We ran DFT-r2SCAN on Mn₂AlSi (space group P4/mmm) and found that its density of states within about 0.4 eV of the Fermi energy is 0.674 states/eV per atom, its spin polarization near EF is -71.53 % and its maximum local spin moment is 1.442 μ_B.
We ran DFT-HSE06 on LiTiPtGa (space group P4/nmm) and found that its density of states within about 0.4 eV of the Fermi energy is 0.304 states/eV per atom.
When MgRh₄Zn₂Ge (space group P4/mmm) is calculated with GAM, the density of states within about 0.4 eV of the Fermi energy is 0.359 states/eV per atom.
We ran DFT-HSE06 on a neutral In vacancy in AgAu2InSb2 (space group P-4m2) (24-atom cell) and found that its density of states within about 0.4 eV of the Fermi energy is 0.315 states/eV per atom.
When a Ti dopant on a Zr site in HfZr₂NbN₄ (space group P4/mmm) (1/8 substitution) is calculated with r2SCAN+SOC, the density of states within about 0.4 eV of the Fermi energy is 0.329 states/eV per atom.
We ran vdW-DF2 on a Pt dopant on an Ag site (11-fold site) in Au₂Ag₇ (space group P6̄2m) (1/21 substitution) and found that its density of states within about 0.4 eV of the Fermi energy is 0.283 states/eV per atom.
We ran DFT-PBEsol on a neutral Nb-on-Pt antisite (next to 3 Nb and 9 Pt) in NbPt₇ (space group C2/m) (32-atom supercell) and found that its density of states within about 0.4 eV of the Fermi energy is 0.738 states/eV per atom.
We ran DFT-r2SCAN on VIrCoGa (space group F4̄3m) and found that its density of states within about 0.4 eV of the Fermi energy is 0.388 states/eV per atom, its spin polarization near EF is 77.08 % and its maximum local spin moment is 1.626 μ_B.
When an As dopant on a Ge site (next to 2 Ge and 6 Sc) in ScGe₂ (space group Cmcm) (1/36 substitution) is calculated with DFT-r2SCAN (remark: doubtful), the density of states within about 0.4 eV of the Fermi energy is 0.353 states/eV per atom.
We ran TM on Ti₅Se₈ (space group C2/m) and found that its density of states within about 0.4 eV of the Fermi energy is 0.682 states/eV per atom.
We ran revTPSS on Ti4GaSiC2 (space group P-6m2) and found that its density of states within about 0.4 eV of the Fermi energy is 0.370 states/eV per atom.
We ran DFT-PBEsol on a neutral Hf-on-Mg antisite (13-fold site) in Mg₂Hf₂Pt₃ (space group R3m) (28-atom supercell) and found that its density of states within about 0.4 eV of the Fermi energy is 0.540 states/eV per atom.